K2NaP (0001) (#194) by HSE06, with the vacuum from r2SCAN+rVV10 -> HSE06 ionization potential of the most stable surface 2.11 eV, electron affinity χ calculated with HSE06 1.07 eV
Ba5Al4HfO13 (P63/mmc) by r²SCAN -> average volume per atom 14.2 Å³ per atom
Mo2OsB2 (#127) by r²SCAN -> average volume per atom 11.1 Å³ per atom
PbBi2Zn2Ge4O14 (#5) by r²SCAN -> average volume per atom 13.6 Å³ per atom
TlPbI3 (#63) by r2SCAN+rVV10 -> density ρ 6.48 g/cm^3, E_hull (compound itself excluded from the hull) -1 meV per atom, energy of cohesion 2.70 eV per atom [lab value: density 6.39 g/cm³ (single crystal)]
TiOF (#14) by r2SCAN+D4 (remark: the magnetic order is undecided) -> maximum atomic magnetic moment μ_max 0.68 Bohr magnetons, magnetization 0.34 T, magnetic energy difference ΔE = E_other − EFM (lowest-energy other order) 2 meV per magnetic atom
Cd impurity in Al12Ga24N36 by HSE06 multiphonon capture (equal parabolas, linear coupling) plus radiative capture -> log10 of the capture coefficient for holes -7.63 cm³/s
Bi2(TeO3)3 (#176) by r²SCAN -> calculated smallest valence-to-conduction band separation at the same k-point 2.76 eV
K3SrAlO4 (C2) by PBE -> density ρ 2.49 g/cm^3, E_hull (compound itself excluded from the hull) 145 meV per atom, energy of cohesion 4.22 eV per atom
AcMg2Pd2 (112) (#139) by RPBE -> RPBE-calculated hydrogen adsorption energy ΔE_H* -0.34 eV, RPBE adsorption energy of CO -0.58 eV, RPBE-calculated ΔE_ads(H) − ΔE_ads(CO) 0.24 eV
RbGeI3 (P212121) by r2SCAN+rVV10 -> ΔEf -0.89 eV per atom
PbTi2SnO6 (#99) by r2SCAN+rVV10 -> average volume per atom 12.9 Å³ per atom